DFT results

| formula | space group | method | remark | result |
|---|---|---|---|---|
| SrLaAsO | Pmc2_1, no. 26 | r2SCAN+rVV10 | elastically unstable | D_calc 4.82 g/cm^3 |
| NdPt | Pnma, no. 62 | DFT (r2SCAN) | - | interband ε_2 at 0.5 eV 47; interband ε_2 at 0.75 eV 41; interband ε_2 at 1 eV 34; interband ε_2 at 1.25 eV 22; interband ε_2 at 1.5 eV 14; interband ε_2 at 2 eV 13 |
| Hg6Ge2O7 | C2/m | r2SCAN shifted to the HSE06 gap | - | n(0) 2.30; high-frequency dielectric constant 5.28; RI at 589 nm 2.46; birefringence in the long-wavelength limit 0.456; birefringence Δn at 589 nm 0.554; absorption threshold for vertical transitions at α = 1 μm⁻¹ 2.87 eV |
| Rh5Ge7 | I4mm, no. 107 | DFT (r2SCAN) | - | (ρλ)_max (worst transport axis) 23.4 ×10⁻¹⁶ Ω m² |